Calculated properties

We ran GAM on a thin (100)-oriented layer of WRh2Co (~8 Å thick ({0001} of the parent hexagonal lattice)) and found that its total magnetic moment per atom is 0.30 Bohr magnetons per atom.
We ran hybrid DFT (HSE06) on the (010) face of CsPdBr3 in #12 (5.4 Å thick film) and found that its surface energy is 0.04 J/m2.
We ran r2SCAN+SOC on the (0001) surface of Mg2PdAl in P63/mmc (17.2 Å film) and found that its calculated band gap E_g is 0.00 eV.
We ran HSE06+D3(BJ) on CdIn15Se16 in P3m1 and found that its calculated largest gap near E_F is 0.753 eV and its calculated E_gap (HOMO-LUMO) is 0.000 eV.
When a thin (001)-oriented layer of TiCoGa2 (≈9-Å-thick layer, indices in the ordered crystal's lattice basis) is calculated with DFT (PBEsol), the unit cell dimension a is 3.962 Å, the lattice constant b is 9.120 Å, the nearest-neighbor distance averaged over all atoms is 2.407 Å and the vertical height h between the lowest and highest atoms is 8.510 Å.
When Ni incorporated on the In sublattice (NiIn) in a sheet of InSbGeTe4 (1 out of 4) is calculated with hybrid DFT (HSE06) (remark: doubtful), the total spin moment m_s of the cell is 1 μ_B.
When In incorporated on the Sb sublattice (InSb) (site 1 of 2) in Ca8BiSb5 in #82 (1 out of 10) is calculated with AM05, the density of states within about 0.4 eV of the Fermi energy is 0.341 states/eV per atom.
When the (100) face of ZrNbNO3 in #4 (10.0 Å thick film) is calculated with DFT (PBEsol), the EA is 4.47 eV.
When TiSi4C5 in #8 is calculated with DFT (PBEsol), the calculated largest gap near E_F is 1.299 eV and the calculated E_gap (HOMO-LUMO) is 1.299 eV.
When Ti2VO6 in Pnnm is calculated with DFT (PBEsol), the density of states within about 0.4 eV of the Fermi energy is 0.383 states/eV per atom, the spin polarisation near the Fermi level is 81.51 %, the G_Hill is 74.24 GPa, the VRH-averaged elastic modulus E is 191.8 GPa, the largest single-site spin moment (m_max) is 0.703 μ_B and the Poisson's ratio (Hill) is 0.291.
When the (0001) face of CaMg3Cu3 in #176 (10.6 Å thick film) is calculated with DFT (r2SCAN), the surface energy is 0.91 J/m2.
We ran r2SCAN+rVV10 on NiAgIn2 in Imm2 and found that its density of states within about 0.2 eV of the Fermi energy is 0.413 states/eV per atom and its mean Fermi velocity ⟨v_F⟩ is 7.700 10⁵ m/s.
When a neutral Ta-site vacancy (VTa) in HfTa2SnSe8 in #10 (cell size N_atoms = 36) is calculated with rVV10, the density of states within about 0.4 eV of the Fermi energy is 0.313 states/eV per atom.
When CaNd2Ni4Ga2 in #12 is calculated with DFT (PBEsol), the formation enthalpy is -0.45 eV per atom.
We ran r2SCAN+D3(BJ) on TaPdTe5 in Cmcm and found that its density of states within about 0.4 eV of the Fermi energy is 0.300 states/eV per atom.
We ran DFT (PBEsol) on a neutral Co vacancy (site 4 of 4) in Fe3Co4Pt2Ni in P4mm (40-atom cell, from the pure elements) and found that its energy of formation is 1.21 eV.
When Hf2PdAu3 in #99 is calculated with vdW-DF2, the density of states within about 0.4 eV of the Fermi energy is 0.362 states/eV per atom.
We ran HSE06+D3(BJ) on a sheet of InGeTe in R-3m (1 layer) and found that its EA is 4.71 eV.
When MoCoNi2Si5 in #119 is calculated with rev-vdW-DF2, the density of states within about 0.4 eV of the Fermi energy is 0.454 states/eV per atom.
When ZrIrGe in Pnma is calculated with rev-vdW-DF2, the density of states within about 0.4 eV of the Fermi energy is 0.562 states/eV per atom.
We ran rev-vdW-DF2 on Rb2SnBr2Cl4 in #139 and found that its volume per atom is 30.6 Å^3/atom.
We ran DFT (r2SCAN) on Ni incorporated on the Ge sublattice (NiGe) (site 1 of 3) in La2Zn3AlGe4 in #21 (1 out of 12) and found that its density of states within about 0.4 eV of the Fermi energy is 0.332 states/eV per atom.
When a thin (110)-oriented layer of MoCr (thickness ≈ 10 Å, Ti substituted for the outermost Cr) is calculated with WC, the density of states within about 0.2 eV of the Fermi energy is 0.789 states/eV per atom.
When the (110) face of WCo2Al in #123 (9.6 Å thick film) is calculated with DFT (PBEsol), the electron work function is 4.76 eV.